Computed values

At the r2SCAN+rVV10 level, C₁₁H₁₁NO₂ [P2₁/m, No. 11] shows an average volume per atom of 8.9 A^3/atom.
At the r2SCAN meta-GGA level, Au3 In1 [P6₃/mmc, No. 194] shows an electronic density of states at the Fermi level N(E_F) of 0.33 per eV per atom.
At the r2SCAN+rVV10 level, Mn1 Te10 Ti5 [P-1, No. 2] shows an average Mn Bader charge of 0.93 e, an average Ti Bader charge of 1.46 e and an average Te Bader charge of -0.82 e.
At the r2SCAN+U shifted to the HSE06 gap level, perovskite Mn₂FeSbO₆ shows a 589 nm refractive index along an indicatrix axis inclined at 44° to a of 2.20, a n (λ = 589 nm, E at 13° to c) of 2.23 and a refractive index at 589 nm nearly normal to the ac plane of 2.26.